Computed values

When rhombohedral La6ReO12 (R-3) is calculated with r²SCAN, the energy above hull is 13 meV/atom, the cohesive energy is 6.77 eV/atom, the density is 6.61 g/cm³ and the formation energy with spin-orbit coupling is -3.339 eV/atom.
We ran r²SCAN on cubic TiTaFeIr (F-43m) and found that its magnetisation is 0.32 T and its spin polarisation at Fermi level is 60 %.
We ran r2SCAN+U on tetragonal Sr2FeSnO6 (P4/mmm) and found that its wavelength (dip in reflectance) is 600 nm and its reflectance (dip in reflectance) is 12 %.
When monoclinic Ca2CrO3(PO4) (Cm) is calculated with r2SCAN+U, the elastic constant (C44) is 44.1 GPa, the elastic constant (C55) is 51.0 GPa, the elastic constant (C66) is 28.9 GPa, the elastic constant (C15) is -7.1 GPa, the elastic constant (C25) is 23.7 GPa and the elastic constant (C35) is 3.9 GPa.